short-circuited metal-ferroelectric-metal capacitor with (001)-oriented Pca21 HfO2 and RhAl(110) electrodes, 8 cation planes thick, CsCl-type RhAl strained to fit the film, abrupt single-domain model, polarization counted from cubic fluorite, polarized from bottom to top, with one O moved from the film's outermost layer into the electrode at the bottom interface, one per 79 Å², neutral cell; r2SCAN+rVV10 (remark: not checked against measurements; an electrode reconstructed); relaxed distance from the displaced O to its nearest Al neighbor 1.76 Å